Calculated properties

Task: estimate the PBE0-D3(BJ)/SMD//B3LYP-D4 result for the aqueous cleavage of the Ta-N bond of TaO(OH)2-NHTaO(OH)2 (a cluster model of the oxidised surface of a nitride of Ta) by H3PO4 (3 further explicit waters, etchant at 1 mol/L, a path on which the metal first binds the new group) (remark: this method missed its lab check; another path, with a much lower barrier, may be taken instead; rough, as its top isn't a saddle; the metal has fewer neighbors than in many solids, so may react far more easily than its film; the metal may hold too few waters; ωB97M-V's barriers on metals are below measured ones; forms with a further bridge, which can be much lower, were left out).
Answer: maximum Gibbs energy rise from the reactants or any minimum to a later transition state at 25 °C 38.2 kJ/mol and log10 of the per-bond transition state theory rate in s⁻¹ at 25 °C in 1 M etchant 6.1

Q: What does r²SCAN give for Cl diffusion along the coincidence interface of Cu(111) with Ta-terminated trigonal Ta2N(0001) (coincidence-site match of 13:9 surface cells, θ = 13.9°, Ta$_2$N strain -1.2%, -1.2%) (remark: this method missed its lab check; an idealized interface)?
A: The ΔE$_{sub}$ of Cl relative to the most stable Cl state there is 0.51 eV and the energy of the Cl–vacancy complex on Cu sites above the most stable Cl configuration there is 0.00 eV.

Q: What does DLPNO-CCSD(T)/CBS//B3LYP-D4 plus ωB97M-V/SMD solvation give for the aqueous cleavage of the Si-O bond of SiF3-OSi(OH)3 (a cluster model of SiO2) by HF (1 further explicit water, etchant at 1 mol/L, associative path) (remark: this method missed its lab check; no saddle was found, so a constrained structure stands in for it)?
A: The free energy of the third transition state (Si-O bond breaking) with respect to the isolated reactants at 25 °C is 36.6 kJ/mol.

Task: estimate the r²SCAN+rVV10 result for I-covered Ge(100) at 12.5 I atoms/nm², starting from the clean p(2×2) buckled-dimer surface (A = 1.28 nm² per surface cell) (remark: a lower structure may exist; a rebuilt layer, which a real surface needn't reach; this method missed its lab check on level shifts).
Answer: vacuum-referenced VBM of the slab's upper half -5.78 eV and lowest empty level of the top half of the slab, measured from vacuum -5.18 eV

Task: estimate the r²SCAN result for Au diffusion by exchange with a vacancy in NbC (niobium carbide) (No. 225) (substitutional on the C site, paired with V_C).
Answer: QTAIM charge of Au in the ground-state configuration -0.99 e, μ(Au) in the lowest-energy state 0 μ_B, relaxation volume in the lowest-energy state 15.8 Å³, shortest Au-Nb distance in the lowest-energy state 2.52 Å and shortest Au-C distance in the lowest-energy state 3.17 Å

Q: What does r²SCAN on r²SCAN+rVV10 geometries give for a Cl atom (bonded to Ta of the surface) of adsorbed atomic Cl on clean c-TaN(100) with a distorted structure (adsorbed at an areal density of 0.65/nm²) (remark: the thin slab distorts; the surface is metastable, as it has a lower form)?
A: The ground-state partial charge on Cl from Bader analysis is -0.67 e, the atoms-in-molecules (AIM) charge on Cl with the core vacancy present and its charge counted is -0.01 e and the extra electrons in the adsorbate's Bader volumes with the core hole relative to the ground state (overestimate of charge transfer) is 0.34.

Q: What does HSE06 on r²SCAN geometries give for an In atom (with a share of the trapped electrons; neighbours O at 2.05, 2.06, 2.18 and 2.39 Å; nearest metal Ga at 2.66 Å; 1.82 Å from the defect) at an O vacancy holding one H (charge -1; as H on metal; the missing O was bonded to 3 In and 1 Ga; nearest metals Ga at 1.6 Å, In at 1.8 Å, In at 2.3 Å, In at 2.7 Å and In at 3.4 Å) in amorphous In-Ga-Zn oxide (In:Ga:Zn = 3:1:1) (remark: such values missed their lab check, which had only other elements; a learned potential made the glass; metals trap two of the electrons, and in HSE06 such forms are almost never as stable as charge +1)?
A: The quadrupole coupling constant C_Q of ¹¹⁵In is -240 MHz and the EFG tensor asymmetry is 0.82.

Q: What does PW6B95-D3(BJ)//ωB97X-D3(BJ) give for the gas-phase protolysis Cu(P(CH3)3)(acac) + HCOOH → Cu(P(CH3)3)(HCOO) + Hacac (Hacac: acetylacetone (enol), acac: acetylacetonate) (remark: the same calculation in ωB97M-V missed its lab check on transition metals' reaction enthalpies)?
A: The ΔH of reaction at 298 K is 5.6 kJ/mol.

Q: What does r²SCAN give for Au on Si's site in zinc-blende GeSi (F-43m) (ordered model, charge +1) (remark: rough, as its electronic state depends on the k-points; sensitive to a small gap between the defect's levels)?
A: The minimum principal value of the onsite force-constant tensor Φ$_{ii}$ of the gold atom is 7.1 eV/Å², the on-site force constant of Au along the intermediate principal axis is 7.1 eV/Å² and the largest eigenvalue of the on-site force-constant matrix of Au is 12.4 eV/Å².

Task: estimate the HSE06 on r²SCAN geometries result for SiGe (F-43m) with O on 3.12% of the Si sites (7.3×10²⁰ cm⁻³) (ordered alloy, periodic array of neutral dopants, at the undoped r2SCAN lattice, site symmetry 3m, no spin-orbit coupling) (remark: not checked against measurements; another form is close in energy, and other methods may prefer it).
Answer: doping-induced energy shift of the bottom level of the split CB edge manifold -0.222 eV, spectral weight carried by the lowest level arising from the conduction-band-edge splitting 10 %, shift of the second-lowest split CBM level upon doping 0.105 eV and CB-edge spectral weight in the 2nd-lowest split level 80 %

Q: What does HSE06 on r²SCAN geometries give for a Ga atom (neighbours O at 1.83, 1.85, 1.88 and 1.93 Å; nearest metal Zn at 2.92 Å; 3.78 Å from the defect) at an O vacancy (charge +1; the missing O was bonded to 3 Ga; nearest metals Ga at 1.6 Å, Ga at 2.1 Å, Ga at 2.2 Å, Ga at 3.1 Å and Zn at 3.3 Å) in amorphous Ga-Zn mixed oxide with a molar Ga-to-Zn ratio of 2:1 (remark: a learned potential made the glass; this form is never the stable one in HSE06)?
A: The l = 0 component of the spin population in the atom's PAW augmentation sphere is 0.002 electrons, the n$_p$↑ − n$_p$↓ within the atomic PAW sphere is 0.004 electrons and the d-projected spin population within the atomic PAW sphere is 0.001 electrons.

Q: What does r²SCAN+rVV10 give for a bilayer of HfSSe (S-Hf-Se from the bottom) on HfSe2 with its upper layer shifted 1/6 of the cell's long diagonal from AbC CaB stacking (sites lettered from the bottom, anions in capitals, strained to a common lattice, AbC AbC is at 1/3) (remark: not checked against measurements)?
A: The ΔE relative to AbC AbC stacking is 49.46 meV per unit cell, the distance from the top atomic plane of the lower layer to the bottom atomic plane of the upper layer is 3.429 Å and the potential step (top vacuum minus bottom vacuum) is -59.6 mV.

Task: estimate the PBEsol result for the band of the bend of OH bonded to Si (the lower in wavenumber of 2 such; 2 modes per cell) at the reacting site before the step O-H* + O-HfCl3* → (O)2HfCl2* + HCl (earlier: HfCl4 binds at O-H and loses Cl as HCl) on amorphous SiO$_2$ surface model (OH coverage = 4.1 nm⁻²) (A$_{cell}$ = 1.5 nm²) (remark: such values missed their lab check in r2SCAN+rVV10; one small patch, and a learned potential made the glass).
Answer: mean harmonic wavenumber weighted by IR intensity 871 1/cm

Task: estimate the LAK on r²SCAN geometries result for an O atom (bonded to 2 In and 2 Ga at 1.89 to 2.61 Å) in amorphous mixed oxide of indium, gallium and zinc in the atomic proportions 4:1:1 (melt-quench model no. 7, without defects) (remark: such values missed their lab check; a learned potential made the glass).
Answer: NQCC C_Q for ¹⁷O 4.23 MHz

Task: estimate the r²SCAN result for an O atom (bonded to 1 In, 1 Ga and 1 Zn; 3.84 Å from the defect) at an O vacancy holding two H (charge +2; as one H on metal and a hydroxyl; the missing O was bonded to 2 In and 2 Zn; nearest metals In at 2.1 Å, In at 2.2 Å, Zn at 2.6 Å, Zn at 3.1 Å and Zn at 3.2 Å) in amorphous mixed oxide of indium, gallium and zinc in the atomic proportions 2:1:3 (remark: such values missed their lab check; a learned potential made the glass).
Answer: NQCC C_Q for ¹⁷O 4.97 MHz and EFG tensor asymmetry 0.50

Q: What does DD-r²SCAN give for the (V$_{Zn}$ + Ga$_{Zn}$) complex in ZnO (zinc oxide) (spin state with total moment 1 μB for defect charge 0 and 0 μB for defect charge -1) (remark: such values missed their lab check)?
A: The emission FWHM at 0 K for electron capture in charge state 0 is 0.47 eV.

Task: estimate the r²SCAN+rVV10 on rev-vdW-DF2 geometries result for an ordered monolayer of the amine C12H27N (R-NH2 → RNH2*, R = dodecyl) on bare WC(0001), ending in W (4.55 molecules per nm², 1 per cell) (remark: this kind of calculation missed its lab check; such changes were mostly too negative).
Answer: work function shift relative to the uncoated surface -2.97 eV

Q: What does r²SCAN with HSE06 band edges give for the point defect Ge$_{Al}$ in ordered AlSb$_{0.125}$As$_{0.875}$ (No. 216) (ordered alloy, 16e site, 3 As + 1 Sb neighbours at a mean 2.49 Å) (remark: a further charge may be stable; this method missed its lab check)?
A: The upper limit of the stable charge-state range is 1 e and the minimum stable charge q$_{min}$ is 0.00 e.

Q: What does DD-PBE0 on HSE06 geometries give for the point defect Cr$_{Al}$ in AlN (aluminum nitride) (charge -2, spin 5/2, about C3v symmetry, nucleus: Al with 4 N at 1.82 to 1.92 Å, 3.0 Å from the atom with the most spin, mean of 3 alike)?
A: The ²⁷Al C$_Q$ is -6.62 MHz and the spin density integrated over the atom's Voronoi cell is 0.027 electrons.

Task: estimate the PBEsol on HSE06 geometries result for the (Mg$_{Zr}$ + Cl$_{O}$) complex in baddeleyite (zirconia) (charge -2, spin 1/2, on the O site with 3 Zr at a mean 2.09 Å, about C1 symmetry, nucleus: Zr with 7 O at 2.07 to 2.27 Å, 3.18 Å from the atom with the most spin) (remark: not checked against measurements).
Answer: ⁹¹Zr nuclear quadrupole coupling constant (NQCC) -10.6 MHz

Task: estimate the optB88-vdW on rev-vdW-DF2 geometries result for an ordered monolayer of the phosphonic acid C8H19O3P (R-PO(OH)2 → RPO3H* + ½ H2, R = octyl) on unmodified nickel (111) (4.81 molecules/nm², 1 per cell) (remark: not checked against measurements; uncertain by about 0.2 μB).
Answer: spin moment change Δm$_s$ of the FM slab on coating 0.2 μB per molecule

Q: What does HSE06 on r²SCAN geometries give for an H atom (neighbours Ga at 1.57 Å (which has 3 O), In at 2.17 Å (5 O); nearest O at 2.54 and 2.72 Å) at an O vacancy with one H 3.6 Å away (charge 0; as H on metal; the missing O was bonded to 1 In, 2 Ga and 1 Zn; the metals nearest to the vacant site are Ga at 1.8 Å, Zn at 2.7 Å, Ga at 3.0 Å, Ga at 3.4 Å and Ga at 3.7 Å) in a-InGaZnO$_4$ (low density, 4.75 g/cc) (remark: not checked against measurements; a learned potential made the glass; this form is never the stable one in HSE06)?
A: The isotropic part of the ¹H hyperfine tensor is 7.4 MHz, the principal hyperfine parameter A$_{ii}$ of ¹H (smallest in magnitude) is 6.1 MHz, the ¹H A-tensor principal value (middle by absolute value) is 6.5 MHz and the largest-magnitude eigenvalue of the ¹H hyperfine matrix is 9.7 MHz.

Q: What does r²SCAN ΔSCF give for an O atom (bonded to 2 Hf at 1.90 to 1.97 Å with an angle of 132°; 2.3 Å from the defect's centre; 2.3 Å into the amorphous HfO2 from the electrode's outer plane) at a Ti vacancy (in the electrode's outer plane) in a stack of HfO$_2$ (amorphous) contacted on both sides by TiN(001) (remark: atoms' shifts narrowly missed their lab check; one small model of the interface; the stack has a lower, rebuilt form)?
A: The O 1s CLS vs. the same atom with the defect absent is -0.65 eV.

Task: estimate the rev-vdW-DF2//r²SCAN+rVV10 result for the reaction Al* + F* + iPrOH(g) → Al(OiPr)* + HF(g) at a top Al atom (originally bonded to 3 F and 3 O) on fluorinated α-Al2O3(0001), with 10.2 F per nm² (in a rebuilt form of the surface, 1.37 nm² cell) (remark: not checked against measurements; the surface has many rebuilt forms, and lower ones may exist).
Answer: ΔE$_{rxn}$ for the ligand-uptake step -0.65 eV

Q: What does PBEsol ΔSCF on r²SCAN+rVV10 geometries give for an O atom (in C3NiO3; bonded to C; O-C 1.16 Å; one of 2 alike) of the adsorbed product of the step Ni(CO)4 → Ni(CO)3* + CO* on Pt(111) (clean surface) (adsorbed at an areal density of 0.94/nm²) (remark: its lab check passed, but had no case like this; the program warned about the relaxation's electronic state; the product may have lower forms)?
A: The E$_B$(O 1s) (E$_F$ = 0, calibrated to one experimental line) is 531.47 eV.

Q: What does PBE0-D4//rev-vdW-DF2 give for solid Sr(C11H14F6NO3)2 (C11H14F6NO3 has SMILES CCOCCOCCN=C(C=C([O-])C(F)(F)F)C(F)(F)F) (molecular crystal, P21 symmetry, 4 formula units per primitive cell, putative structure isotypic with the Ba analogue) (remark: the same calculation in rev-vdW-DF2 missed its lab check on differences between like compounds)?
A: The energy of sublimation in the static-lattice approximation is 134.3 kJ/mol, the sublimation enthalpy at 298 K from the static energy with a −2RT correction is 129.3 kJ/mol and the D4 dispersion contribution to the static sublimation energy is 154.1 kJ/mol.

Q: What does r²SCAN give for the (Cu$_{i}$ + La$_{Hf}$) complex in monoclinic hafnium oxide (total magnetic moment 0 μB for q = +2 and 1 μB for q = +1, metastable configuration at q = +1) (remark: the host also self-traps holes; such barriers missed their lab check, and real ones can be far lower)?
A: The classical hole capture barrier at charge +1 from the configuration coordinate diagram is 0.01 eV and the Marcus barrier for valence-band hole capture by the +1 charge state is 0.02 eV.

Task: estimate the r²SCAN ΔSCF on r²SCAN+rVV10 geometries result for a C atom (bonded to 3 C and Hf) of intact adsorbed Hf(MeCp)2Me(OMe) on Ru(0001) (clean surface) (adsorbed at an areal density of 0.63/nm²) (remark: its lab check passed, but had no case like this; partly dissociated, with a bond stretched by over 18%; at best metastable, as a reacted form is lower).
Answer: E$_B$(C 1s) (E$_F$ = 0, calibrated to one experimental line) 284.83 eV

Task: estimate the TASK on r²SCAN+rVV10 geometries result for a shorted metal-insulator-metal capacitor with WSi$_2$(110) electrodes and a wurtzite Al$_{0.86}$Sc$_{0.14}$N(0001) dielectric (8 cation planes thick, ordered alloy with zigzag chains of the rarer cation, tetragonal WSi2 strained to fit the film, abrupt single-domain model) (remark: the same calculation in HSE06 missed its lab check; the electrode is strained by up to 7.7%; an electrode reconstructed).
Answer: electron SBH at the interface on the tail side of the polarization vector 2.01 eV, electron Schottky barrier height with polarization pointing toward the interface 2.45 eV, hole Schottky barrier height with polarization pointing away from the interface 2.65 eV and hole Schottky barrier height with polarization pointing toward the interface 2.21 eV

Task: estimate the r²SCAN-D4//ωB97X-D3(BJ) result for gaseous BCl2(hmds) (name: (bis(trimethylsilyl)amino)dichloroborane) (remark: not checked against measurements).
Answer: IP_ad 8.16 eV

Task: estimate the PBEsol on r²SCAN geometries result for a recoiling W atom in WSe2 (2H polytype, bonded to 6 Se, 150-atom cell at 0 K, at r2SCAN+rVV10's lattice, kicked about 3° off [0001], 48° from pointing at a bonded neighbour, on a line that passes 0.2 Å from the Se atom 4.9 Å ahead, one trajectory after a recoil of 17.2 eV) (remark: not checked against measurements; run without spin, though a magnetic state lies lower).
Answer: stored energy E$_{stored}$ of the displacement damage after structural relaxation 7.94 eV

Q: What does PBEsol ΔSCF on HSE06 geometries give for a Si atom (bonded to 1 H at 1.48 Å, 1 N at 1.71 Å and 2 Si at 2.32 to 2.33 Å; bonded to the added H; 1.3 Å into the Si from the interface) at interstitial H (charge +1; 0.1 Å into the Si from the interface) in a stack of Si$_4$O$_5$N$_2$/Si(001) interface (remark: atoms' shifts narrowly missed their lab check; one small model of the interface; includes a wider rearrangement of the stack; atoms move off their sites; the frozen core made Si's shifts 12% too large in test molecules)?
A: The BE(Si 2p) − mean BE(Si 2p inside defect-free Si) is 0.67 eV, the silicon 2p chemical shift excluding final-state screening, referred to the average photoemission line inside the Si without the defect is 0.18 eV and the final-state shift ΔE$_{FS}$(Si 2p) from the mean line inside defect-free Si is 0.49 eV.